Calculated properties

* HfV6Ga6 (Immm), neutral gallium antisite on the vanadium site (site 1 of 2), 26-atom cell, from the pure elements: hybrid DFT (HSE06) (remark: doubtful: it includes the strain energy of another functional's geometry) E_f -0.31 eV
* Hf4TiCN4 (I4/m), neutral titanium antisite on the hafnium site, 30-atom cell: DFT (r2SCAN) average outward displacement of the defect's nearest neighbors -0.010 angstrom, largest atomic shift in the host crystal 0.068 angstrom
* MgBeHg4S6 (Cm): DFT (PBEsol) CBM effective mass 0.11 m_e
* (001) NbAu2 surface (Cmcm), 9.6 Å film: hybrid DFT (HSE06) (remark: doubtful: the cells may differ in a second way, such as a distortion that only some of them made, so their differences needn't come from the stated change) work function 4.90 eV
* YRhH6 (R-3m), Sr substituting for Y, 1 in 8: hybrid DFT (HSE06) (remark: doubtful: it includes the strain energy of another functional's geometry) substitution energy E_sub 2.35 eV
* (110) SrSb2 surface (P21/m), 9.5 Å film: DFT (r2SCAN) computed band gap 0.00 eV
* ordered Ga0.75Al0.25Se0.625S0.375 (P3m1), phosphorus-on-sulfur substitution (site 2 of 3), 1 in 9: mTASK computed widest band gap in the vicinity of the Fermi level 0.948 eV, computed HOMO-LUMO gap 0.551 eV
* linzhiite (iron disilicide), (101) surface plane, 4.8 Å film: DFT (PBEsol) computed band gap 0.00 eV; vs measured: bulk FeSi2 (Cmce): band gap 0.88 eV (thermal gap, extrapolated to 0 K, intrinsic resistivity)